DFT results

r²SCAN on rescaled PBEsol geometries predicts that a self-supporting film (orientation (111), thickness 1.13 nm) of cubic platinum (space group Fm-3m) (5 layers of atoms, upper face decorated with ordered nitrogen adatoms at an areal density of 7.5 nm⁻²) has a DOS(E$_F$) normalised by the number of atoms in the conductor of 1.64 states/(eV atom). PBEsol predicts that a-Rh$_{35}$Ti$_{65}$ (from a melt-quench simulation) (remark: a learned potential made the glass) has a density of states at the Fermi level of 1.1 states/(eV atom).